Computed values

Cs4SSe (P4/mmm) was studied in MS-B86bl (remark: doubtful), where its harmonic mean of the directional hole effective masses equals 2.748 m_0.
Within r2SCAN, KNa2Sc3Se6 (Cm) is found to have a harmonic mean of the directional hole effective masses of 0.448 m_0, a highest zone-center phonon frequency of the computed cell of 291.6 cm^-1 and a mixing enthalpy with respect to R3m KScSe2 and R3m NaScSe2 of 12.25 meV/atom.
Within r2SCAN+D3(BJ), ZrTeSe4 (C2/m) is found to have a harmonic mean of the directional hole effective masses of 0.179 m_0.
Within rev-vdW-DF2, CuNCO (P21/m) is found to have a harmonic mean of the directional hole effective masses of 1.679 m_0, a shear modulus (VRH average) of 6.29 GPa, an E_VRH of 16.38 GPa and an isotropic Poisson ratio (VRH) of 0.302.
YAgSe2 (P-421m) was studied in SCAN+rVV10, where its harmonic mean of the directional hole effective masses equals 0.534 m_0.
Ga3B2P5 (R3m) was studied in AK13, where its harmonic mean of the directional hole effective masses equals 0.315 m_0.
Within HSE06, Sc2SnSeS3 (Cm) is found to have a harmonic mean of the directional hole effective masses of 0.452 m_0 and a mixing enthalpy with respect to C2/m Sc2SnSe4 and C2/m Sc2SnS4 of -5.169 meV/atom.
lanthanum tungsten nitride (Cmcm) was studied in HLE16 (remark: doubtful), where its harmonic mean of the directional hole effective masses equals 1.703 m_0.
CsAlSeS (Ama2) was studied in r2SCAN+D4 (remark: doubtful), where its harmonic mean of the directional hole effective masses equals 2.951 m_0.
BaCdO2 (P3121) was studied in SCAN+rVV10 (remark: doubtful), where its harmonic mean of the directional hole effective masses equals 4.210 m_0.
Within r2SCAN, Zn4SnGe3N8 (P1) is found to have a harmonic mean of the directional hole effective masses of 0.495 m_0, a highest zone-center phonon frequency of the computed cell of 760.7 cm^-1 and a mixing enthalpy with respect to Pna21 ZnGeN2 and Pna21 ZnSnN2 of 11.33 meV/atom.
AlRhF6 (R-3) was studied in rev-vdW-DF2 (remark: doubtful), where its harmonic mean of the directional hole effective masses equals 7.628 m_0.
Within r2SCAN, CuHg2BS4 (I-4) is found to have a harmonic mean of the directional hole effective masses of 0.249 m_0.
CaTl2Cl4 (C2/m) was studied in PBEsol, where its harmonic mean of the directional hole effective masses equals 1.062 m_0, its shear modulus (VRH average) equals 8.26 GPa, its E_VRH equals 20.47 GPa, its isotropic Poisson ratio (VRH) equals 0.239 and its isotropic aggregate VP equals 2.239 km/s.
Ba3SrCaO5 (Cm) was studied in PBEsol (remark: doubtful), where its harmonic mean of the directional hole effective masses equals 1.035 m_0.
TlHI2 (I4/mcm) was studied in PBEsol, where its harmonic mean of the directional hole effective masses equals 0.420 m_0, its shear modulus (VRH average) equals 6.83 GPa, its E_VRH equals 17.97 GPa, its C11 equals 29.25 GPa, its C12 equals 16.98 GPa and its C13 equals 11.86 GPa.
NbIrSi (F-43m) was studied in HSE06 (remark: doubtful), where its harmonic mean of the directional hole effective masses equals 0.630 m_0.
Within LDA, MgCd3Te3Se (Pm) is found to have a harmonic mean of the directional hole effective masses of 0.240 m_0.
Within PBEsol, Zn2CdHgS4 (P-42m) is found to have a harmonic mean of the directional hole effective masses of 0.247 m_0, a shear modulus (VRH average) of 23.86 GPa, an E_VRH of 64.20 GPa, a highest zone-center phonon frequency of the computed cell of 302.9 cm^-1, a mixing enthalpy with respect to P-43m Cd3HgS4 and P-43m Zn3HgS4 of 5.108 meV/atom and an isotropic Poisson ratio (VRH) of 0.345.
Au2SiSe3 (Cmc21) was studied in SCAN+rVV10, where its harmonic mean of the directional hole effective masses equals 0.621 m_0.
Within PBEsol, YTeH (P-6m2) is found to have a harmonic mean of the directional hole effective masses of 0.162 m_0, a shear modulus (VRH average) of 59.13 GPa, an E_VRH of 141.3 GPa, a C11 of 145.0 GPa and a C12 of 40.04 GPa.
Within PBEsol, CsAuMnTe2 (Cmme) (remark: not the ground state; doubtful) is found to have a harmonic mean of the directional hole effective masses of 0.843 m_0.
Within r2SCAN+D3(BJ)-ATM, CsRb3AuICl2 (Pm) (remark: doubtful) is found to have a harmonic mean of the directional hole effective masses of 2.044 m_0.
Within SOGGA, Li5PS (P4/mmm) is found to have a harmonic mean of the directional hole effective masses of 0.421 m_0, a shear modulus (VRH average) of 39.45 GPa, an E_VRH of 91.50 GPa, a C11 of 111.0 GPa and a C12 of -1.20 GPa.
Within LDA, nickel diarsenide (C2/c) (remark: doubtful: the gap is so narrow that the bands may be inverted) is found to have a harmonic mean of the directional hole effective masses of 0.421 m_0.
Within r2SCAN, CsKPdCl4 (Pmmm) (remark: doubtful) is found to have a harmonic mean of the directional hole effective masses of 4.281 m_0.
Within BEEF-vdW, Fr2Ag3Au3S4 (P-1) is found to have a harmonic mean of the directional hole effective masses of 0.708 m_0.
CsCuS (Cmcm) was studied in PBEsol (remark: doubtful), where its harmonic mean of the directional hole effective masses equals 0.515 m_0.
Ba3Sc2ZrS5O4 (P1) was studied in r2SCAN, where its harmonic mean of the directional hole effective masses equals 0.901 m_0 and its highest zone-center phonon frequency of the computed cell equals 675.0 cm^-1.
Within PBEsol, Ba2Y2O5 (C2/m) (remark: doubtful: two programs disagree under PBEsol) is found to have a harmonic mean of the directional hole effective masses of 1.320 m_0.
NaHgBiBr3Cl3 (P1) was studied in r2SCAN+D4, where its harmonic mean of the directional hole effective masses equals 2.037 m_0.
Within PBEsol, ScAl2N3 (I-4m2) (remark: doubtful) is found to have a harmonic mean of the directional hole effective masses of 1.770 m_0.